First-principles data

With DFT-r2SCAN, we obtain for the (110) Ta$_5$Rh$_4$Pt surface (space group P4/mmm, No. 123) (8.0 Å thick) a WF of 4.6 eV.

With DFT-r2SCAN, we obtain for a neutral Si-site vacancy (site 3 of 3) in VNi$_2$Si$_3$ (space group P$\bar{4}$m2, No. 115) (supercell of 24 atoms) a near-Fermi-level density of states (DOS, window half-width ≈ 0.4 eV) of 0.483 states/eV per atom, a spin polarisation of the electronic states near the Fermi level of 32.72 %, a net magnetic moment of the simulation cell (spin only) of 3.763 μ_B and a maximum spin magnetic moment on a single atom of 1.243 μ_B.

Calculations on a neutral O interstitial in In5AlP5As (space group Cm) (36-atom cell) with DFT-HSE06 yield a calculated largest energy gap near the Fermi level of 1.585 eV and a calculated HOMO-LUMO energy gap ΔE$_{HL}$ of 1.585 eV.

Calculations on substitutional Tl on the In site (site 1 of 4) in In$_4$Ga$_4$Se$_7$Te (space group P1, No. 1) (on 1 of 8 sublattice sites) with r2SCAN+D3(BJ) yield a substitution energy of 0.8 eV.

With DFT-PBEsol, we obtain for the (100) Mg$_4$Rh$_3$Cu surface (space group I4/mmm, No. 139) (6.6 Å thick) a near-Fermi-level density of states (DOS, window half-width ≈ 0.2 eV) of 0.585 states/eV per atom.

With r2SCAN+D3(BJ), we obtain for a neutral Li-site vacancy in a sheet of LiSnBr$_3$ (supercell of 20 atoms) (remark: doubtful) an E$_{vac}$ − E$_{VBM}$ of 6.0 eV.

With DFT-PBEsol, we obtain for a slab cut parallel to the (100) plane of CaPdAuGa$_2$ (approximately 8 Å thick, indexed in the ordered unit cell, with Cd on the outermost Au sites) a WF of 4.0 eV.

With DFT-HSE06, we obtain for Ag$_2$H$_2$OFI (space group P2$_1$, No. 4) (remark: doubtful) a calculated largest energy gap near the Fermi level of 2.806 eV and a calculated HOMO-LUMO energy gap ΔE$_{HL}$ of 2.806 eV.

Calculations on the (001) surface of RuBiAs (space group P21/c) (9.0 Å film) with rev-vdW-DF2 yield a WF of 4.7 eV.

With DFT-r2SCAN, we obtain for PdPtCuAl (space group Fmmm) a calculated density of 11.92 g cm⁻³, an average nearest-neighbor distance of 2.618 Å, a lattice parameter a of 5.759 Å, a lattice parameter b of 6.664 Å, a lattice constant c of 11.38 Å and a mean separation ⟨d⟩ between platinum and its 12 closest neighbors of 2.702 Å.

Calculations on the (0001) surface of Ta2W2Mo (space group R-3m) (13.7 Å film) with r2SCAN+SOC yield a surface energy per unit area of 3.5 J/m^2.

With WC, we obtain for the (110) TiVO$_4$ surface (space group Pmma, No. 51) (5.3 Å thick) a calculated bandgap of 0.0 eV.

Calculations on a neutral Si vacancy (site 2 of 3) in BaSi6 (space group Cmcm) (28-atom cell) with DFT-HSE06 yield a near-Fermi-level density of states (DOS, window half-width ≈ 0.4 eV) of 0.197 states/eV per atom.

With DFT-r2SCAN, we obtain for a S(Se) center (site 4 of 4) in orthorhombic W3ReSe8 (space group Imm2) (1/16 substitution) (remark: doubtful: it includes the strain energy of another functional's geometry) a substitution energy of -0.6 eV.

With DFT-r2SCAN, we obtain for a neutral B interstitial defect in Ca$_3$Mg$_2$Ag (space group C2/m, No. 12) (supercell of 36 atoms) a near-Fermi-level density of states (DOS, window half-width ≈ 0.4 eV) of 0.683 states/eV per atom.

Calculations on a neutral Mn-site vacancy (next to 4 Br and 2 S) in MnBiS$_2$Br (space group C2/m, No. 12) (supercell of 30 atoms) with DFT-r2SCAN (remark: not the ground state) yield a net magnetic moment of the simulation cell (spin only) of 23 μ_B and a maximum spin magnetic moment on a single atom of 4.426 μ_B.

Calculations on CsTlO$_2$ (space group C2/m, No. 12) with DFT-HSE06 yield a calculated bandgap of 2.2 eV.

Calculations on the (11$\bar{2}$0) BaPdAs surface (space group P$\bar{6}$m2, No. 187) (4.3 Å thick) with DFT-PBEsol yield a calculated bandgap of 0.0 eV.

Calculations on SrZnGa (space group Imm2, No. 44) with optB88-vdW yield a near-Fermi-level density of states (DOS, window half-width ≈ 0.2 eV) of 0.450 states/eV per atom.

With DFT-HSE06, we obtain for a neutral Ti-site vacancy in Ta$_2$TiC$_2$Si (space group I4mm, No. 107) (supercell of 30 atoms) a near-Fermi-level density of states (DOS, window half-width ≈ 0.4 eV) of 0.323 states/eV per atom.

With vdW-DF2, we obtain for the (110) Ti$_2$CO surface (space group I4$_1$/amd, No. 141) (9.0 Å thick) a near-Fermi-level density of states (DOS, window half-width ≈ 0.2 eV) of 0.429 states/eV per atom.

Calculations on Sr$_2$Ni$_4$Mg$_5$Zn (space group Cmmm, No. 65) with DFT-r2SCAN yield a θ$_D$ from the mean sound velocity of 322.2 K.

With DFT-r2SCAN, we obtain for chalcopyrite silver aluminum diselenide (space group I$\bar{4}$2d, No. 122) an E$_f$ of -0.7 eV atom⁻¹.

Calculations on CdZn$_3$O$_4$ (space group R$\bar{3}$m, No. 166) with DFT-r2SCAN yield a lattice parameter a of 3.086 Å and a lattice constant c of 30.55 Å.

Calculations on ScIrRh6 (space group Fm-3m) with DFT-HSE06 yield a near-Fermi-level density of states (DOS, window half-width ≈ 0.4 eV) of 0.623 states/eV per atom.

With DFT-PBEsol, we obtain for the (11$\bar{2}$0) SrGeTeO$_6$ surface (space group P312, No. 149) (10.2 Å thick) an EA of 5.2 eV.

With HISS, we obtain for a slab cut parallel to the (110) plane of MgSc$_3$Ir$_2$ (ca. 9 Å thick, in the ordered crystal's own setting) (remark: doubtful: this k-mesh is coarse for a metal) a WF of 3.9 eV.

Calculations on Ba2Sr2HfSnS8 (space group Pm) with DFT-PBEsol (remark: doubtful: the cell and its end members may not have kept one structure) yield an E$_{mix}$ (ref. BaSrSnS$_4$ and BaSrHfS$_4$, both P21/m) of 0.562 meV per atom.

With PET-OMat-S (machine-learned potential), we obtain for CdHg$_4$Se$_4$Te (space group I$\bar{4}$m2, No. 119) a Voigt–Reuss–Hill shear modulus of 14.34 GPa, an isotropic Young's modulus in the Voigt–Reuss–Hill (VRH) scheme of 38.38 GPa, a single-crystal elastic constant C11 of 64.53 GPa, a single-crystal elastic constant C12 of 20.68 GPa, a single-crystal elastic constant C13 of 34.10 GPa and a single-crystal elastic constant C33 of 49.28 GPa.

With DFT-r2SCAN, we obtain for the (100) Zr$_2$AgAl surface (space group I4/mmm, No. 139) (6.4 Å thick) an average nearest-neighbor distance of 2.935 Å, a height difference between the highest and lowest nuclei in the film of 4.301 Å and a closest atom–atom distance of 2.901 Å.

Calculations on substitutional Co on the Rh site in La$_2$Rh$_3$Ni (space group R$\bar{3}$m, No. 166) (on 1 of 12 sublattice sites) with HISS yield a near-Fermi-level density of states (DOS, window half-width ≈ 0.4 eV) of 0.454 states/eV per atom.

With DFT-PBEsol, we obtain for Sn3Si6C (space group Imm2) a calculated bandgap of 0.0 eV.